DFT results

Formula & Space group & Case & Functional & Remark & Result \\
\hline
Hf5Pt3 & P63/mcm & - & r2SCAN+SOC & - & DOS near E_F (about ±0.4 eV) 0.743 states/eV per atom \\
hafnium nitride & P63/mmc & Se dopant on a N site, 1 in 24 & DFT-r2SCAN & - & DOS near E_F (about ±0.4 eV) 0.247 states/eV per atom \\
LiIrPb2O6 & R3 & Mg dopant on a Li site, 1 in 4 & DFT-r2SCAN & - & DOS near E_F (about ±0.4 eV) 0.380 states/eV per atom \\
Ti5Te4 & I4/m & - & SOGGA & - & DOS near E_F (about ±0.4 eV) 0.907 states/eV per atom \\
Sn4S5SeTe2 & Pm & Sb substituting for S (site 3 of 5), 1 in 10 & rVV10 & - & DOS near E_F (about ±0.4 eV) 0.371 states/eV per atom \\
IrRh & R-3m & neutral vacancy on the Ir sublattice, 32-atom cell & DFT (LDA) & - & DOS near E_F (about ±0.4 eV) 1.172 states/eV per atom \\
L12 Pt3Ag & Pm-3m & Zr dopant on a Pt site, 1 in 24 & DFT-r2SCAN & - & DOS near E_F (about ±0.4 eV) 0.729 states/eV per atom \\
MgAuP & P3m1 & - & DFT (LDA) & - & DOS near E_F (about ±0.4 eV) 0.200 states/eV per atom \\
In3AlN3As & Pm & neutral In-on-Al antisite, 32-atom cell & DFT-HSE06 & - & DOS near E_F (about ±0.4 eV) 0.092 states/eV per atom \\
YAu2Al4Si & P4/nmm & In dopant on an Au site (5-fold site), 1 in 8 & DFT-r2SCAN & - & DOS near E_F (about ±0.4 eV) 0.204 states/eV per atom \\
MnNi3 & I4/mmm & neutral Mn-on-Ni antisite defect (site 2 of 2), 32-atom cell & DFT-r2SCAN & not the ground state; doubtful: the run may have ended in a false, metastable or unconverged electronic or spin state & DOS near E_F (about ±0.4 eV) 0.812 states/eV per atom; spin polarization near the Fermi level -49.19 %; M_tot per cell 47.17 μB \\
Mg2Zr2Ti & I4/mmm & neutral native Zr interstitial, 65-atom cell & SOGGA & - & DOS near E_F (about ±0.4 eV) 0.814 states/eV per atom \\
CoAgAl3 & P3m1 & Fe dopant on an Al site (9-fold site), 1 in 27 & optB86b-vdW & - & DOS near E_F (about ±0.4 eV) 0.347 states/eV per atom; spin polarization near the Fermi level -7.93 %; M_tot per cell 3.639 μB; maximum site-projected spin moment 2.733 μB \\
L12 TaRh3 & Pm-3m & Al substituting for Rh, 16.7% Al & HSEsol & - & DOS near E_F (about ±0.4 eV) 0.327 states/eV per atom \\
Ca3ScAu4 & P4/mmm & Zn substituting for Au (14-fold site), 1 in 16 & DFT-HSE06 & doubtful & DOS near E_F (about ±0.4 eV) 0.507 states/eV per atom \\
silver indium selenide & R-3m & P dopant on an In site, 1 in 7 & DFT-r2SCAN & - & DOS near E_F (about ±0.4 eV) 0.121 states/eV per atom \\
LiSr3IrO6 & R-3c & Ru dopant on an Ir site, 1 in 4 & DFT-r2SCAN & - & DOS near E_F (about ±0.4 eV) 0.244 states/eV per atom; spin polarization near the Fermi level -94.66 %; M_tot per cell 9 μB; maximum site-projected spin moment 1.736 μB \\
Ti2Ta2C3 & P-1 & Sn dopant on a Ta site, 1 in 8 & DFT-HSE06 & - & DOS near E_F (about ±0.4 eV) 0.244 states/eV per atom \\
YSc2Pd4In & R-3m & neutral Sc-on-Y antisite defect, 32-atom cell & r2SCAN+rVV10 & - & DOS near E_F (about ±0.4 eV) 0.563 states/eV per atom \\
TiPt3S3Te3Se2 & Cm & - & rev-vdW-DF2 & - & DOS near E_F (about ±0.4 eV) 0.278 states/eV per atom; mixing enthalpy with respect to Cm TiPt3S3Se5 and Cm TiPt3S3Te5 5.530 meV atom⁻¹ \\
Al4Hf2ZrC6 & R-3m & - & DFT-HSE06 & - & DOS near E_F (about ±0.4 eV) 0.094 states/eV per atom \\
CaLa2Zn & P4/mmm & - & r2SCAN+SOC & - & DOS near E_F (about ±0.4 eV) 1.134 states/eV per atom \\
As3Se2 & R-3m & neutral vacancy on the As sublattice (3-fold site), 35-atom cell & DFT (LDA) & doubtful: it relaxed to a cell whose proportions differ from the given one's by over 8% & DOS near E_F (about ±0.4 eV) 0.361 states/eV per atom \\
CdCoO2 & P4/mmm & - & WC & - & DOS near E_F (about ±0.4 eV) 0.861 states/eV per atom; spin polarization near the Fermi level -83.84 %; maximum site-projected spin moment 2.567 μB \\
Zr2NbPt9 & P4/mmm & neutral vacancy on the Pt sublattice (site 3 of 4), 24-atom cell & HSE03 & doubtful: the average over energy may be far from the value at the Fermi level itself, and can even change the other way & DOS near E_F (about ±0.4 eV) 0.461 states/eV per atom \\
SrNi3Al2 & P6/mmm & Ge dopant on an Al site, 1 in 12 & DFT-PBEsol & - & DOS near E_F (about ±0.4 eV) 0.465 states/eV per atom \\
Zr4RhCu3 & R-3m & - & DFT-r2SCAN & - & DOS near E_F (about ±0.4 eV) 0.831 states/eV per atom \\
CaAu4Al8Si & P4mm & neutral Au vacancy (site 1 of 4), 28-atom cell & DFT-r2SCAN & - & DOS near E_F (about ±0.4 eV) 0.287 states/eV per atom \\
Ti3Ni2Zn & P4/mmm & - & GAM & - & DOS near E_F (about ±0.4 eV) 1.321 states/eV per atom \\
Cu8GaAl2 & P-1 & - & DFT-PBEsol & - & DOS near E_F (about ±0.4 eV) 0.264 states/eV per atom \\
Ni4Zn3Ge & Fmmm & - & OFR2 & - & DOS near E_F (about ±0.4 eV) 0.481 states/eV per atom \\
YPd2Al & P63/mmc & neutral Y-on-Pd antisite defect, 32-atom cell & DFT-r2SCAN & - & DOS near E_F (about ±0.4 eV) 0.530 states/eV per atom \\